First-principles data

Formula, Space group, System, Method, Remark, net reaction energy per atom removed [eV]
bulk Mo, Im-3m, etch reaction Mo(s) + 6 CO(g) → Mo(CO)6(g), RPBE//r2SCAN+rVV10, only r2SCAN+rVV10 has a lab check's verdict, -4.54
(01-12) surface of α-AlF3 at its pentacoordinate site, -, "reaction Al* + 3 F* + Ga(NMe2)3(g) → Al vacancy + AlF2(NMe2)(g) + GaF(NMe2)2(g) at a top Al atom (originally bonded to 5 F), periodic surface cell, 1.92 nm² in area", rev-vdW-DF2//r2SCAN+rVV10, r2SCAN+rVV10 missed its lab check on which materials etch, 4.91